Simulation summary

Compound	Symmetry	Case	Method	Adsorption energy of whole H2 in r2SCAN [eV]
AlZnCuNi (110)	F-43m	-	r2SCAN meta-GGA	-0.14
λ-tantalum(V) oxide (010)	-	-	r2SCAN meta-GGA	-0.13
Y6MoO12	R-3	(0001) surface	r2SCAN meta-GGA	-0.10
GaHo4SbS9 (010)	Aea2	-	r2SCAN meta-GGA	-0.21
RhGa7O12 (110)	P-1	-	r2SCAN meta-GGA	-0.89
Pt4Mn (001)	C2/m	-	r2SCAN meta-GGA	-0.10
Nb5Sb4	I4/m	(110) surface	r2SCAN meta-GGA	-0.34
GaCo2Ge (110)	Fm-3m	-	r2SCAN meta-GGA	-0.32
NaMo2(PO4)3	R-3c	(01-12) surface	r2SCAN meta-GGA	-0.43
BiY2O2 (01-11)	P-3m1	-	r2SCAN meta-GGA	-0.09
TcNbO4 (001)	Pbcn	-	r2SCAN meta-GGA	-0.39
PtPdOs3Ru5 (001)	Pm	-	r2SCAN meta-GGA	-0.11
chalcopyrite AIS (110)	-	-	r2SCAN meta-GGA	-0.07
In2Pr5As4 (001)	I4/mmm	-	r2SCAN meta-GGA	-0.15
Bi4CuNiMg2Sm2 (11-20)	P3m1	-	r2SCAN meta-GGA	-0.45
Hg7TiMg8 (114)	Pmm2	-	r2SCAN meta-GGA	-0.37
YLa3O6 (21-34)	R-3	-	r2SCAN meta-GGA	-0.12
Nb4PbNa3O12 (100)	Im-3	-	r2SCAN meta-GGA	-0.07
BiSc2O (001)	P4/nmm	-	r2SCAN meta-GGA	-0.17
AcRbSiO4 (210)	Pnma	-	r2SCAN meta-GGA	-0.11
TiBaN2 (001)	P4/nmm	-	r2SCAN meta-GGA	-0.09
BeS (beryllium sulphide)	Cc	(010) surface plane	r2SCAN meta-GGA	-0.27
anduoite (ruthenium diarsenide)	-	(101) surface plane	r2SCAN meta-GGA	-0.61
AlGaMo (001)	I41md	-	r2SCAN meta-GGA	-0.67